## CaH<sub>6</sub>IrRb (space group F-43m, no. 216)
HSE results
remark: without LO-TO splitting
highest phonon wavenumber at q = 0 (without LO–TO splitting): 2044 cm-1

## GeMg<sub>2</sub>O<sub>6</sub>Si (space group C2/m, no. 12)
GGA-PBEsol results
arithmetic mean of the Voigt and Reuss shear moduli: 95.21 GPa
E<sub>Hill</sub>: 245.5 GPa
highest Γ-point phonon frequency of the simulation cell: 768.1 cm-1
E<sub>mix</sub> (ref. MgSiO<sub>3</sub> and MgGeO<sub>3</sub>, both Cmcm): 9.088 meV atom⁻¹
Poisson's ratio ν<sub>H</sub> in the Hill approximation: 0.289
longitudinal sound velocity v<sub>l</sub> (polycrystalline): 8.266 km/s

## AlGe<sub>2</sub>Sb (space group I-42d, no. 122)
MS1 results
theoretical min. direct gap: 0.618 eV

## AuPdSn<sub>2</sub> (space group P-3m1, no. 164)
GGA-PBEsol results
bulk resistivity × MFP, c direction: 12.72 10⁻¹⁶ Ω m²

## In3Te (space group R-3m)
GGA-PBEsol results
formation energy per atom: -0.10 eV atom⁻¹

## CsKBi2O4 (space group C2)
optB86b-vdW results
remark: doubtful: it includes the strain energy of another functional's geometry
formation energy per atom: -1.51 eV atom⁻¹

## Ag<sub>3</sub>Cs<sub>2</sub>NaRb<sub>2</sub>S<sub>4</sub> (space group Fmm2, no. 42), on the lattice of Cs2Rb2K3NaS4
r²SCAN results
mean nearest-neighbour (NN) spacing: 2.995 Å
average distance from the Ag site to its first coordination shell: 3.080 Å

## Gd3GaO (space group Pm-3m)
r²SCAN results
remark: not the ground state
net spin moment: 4.44 μ_B/atom

## AgBiSe<sub>3</sub>Sr (space group Cmcm, no. 63)
r²SCAN results
remark: without LO-TO splitting
highest phonon wavenumber at q = 0 (without LO–TO splitting): 166 cm-1

## MoPd<sub>5</sub> (space group P-62m, no. 189)
OFR2 results
mean atomic volume: 14.6 Å3/atom

## BGaNP (space group Pmc2<sub>1</sub>, no. 26), -3.6% uniaxial strain along [100]
r2SCAN+rVV10 results
theoretical energy gap: 0.51 eV

## BiO<sub>6</sub>SbSr<sub>2</sub> (space group C2/m, no. 12)
GGA-PBEsol results
remark: doubtful
hole effective mass m<sub>h</sub>* harmonically averaged over directions: 1.123 m_0